Simulation summary

Mg$_3$SiB$_4$ (P$\bar{6}$m2), (10$\bar{1}$1) face / r2SCAN / surface energy: 1.5 J/m²
KMg$_2$ScS$_4$ (P$\bar{3}$m1), (01$\bar{1}$4) face / r2SCAN / surface energy: 0.6 J/m²
SnBi$_3$As$_6$ (R3m) / r2SCAN+rVV10 / volume: 26 Å³ per atom
Ni11V2O16 (Cm) / r2SCAN+U / bulk modulus: 186 GPa